Formula, Space group, Theory, ΔHf [eV/atom]
YZn10Ga2, Fmmm, DFT (r2SCAN), -0.16
N2O4, "P21/c, #14", r²SCAN+rVV10, -0.23
Y2Ir3CuP4, "P-4m2, #115", DFT (r2SCAN), -1.00
CaV4S8, "Cm, #8", DFT (r2SCAN), -1.31
BaPt2Zn3, "C2/m, #12", DFT (r2SCAN), -0.63
LiCeBr5, "C2/c, #15", r²SCAN+rVV10, -1.68
PtCu2Zn8, Imm2, DFT (r2SCAN), -0.16
SeF, "P1, #1", r²SCAN+rVV10, -1.09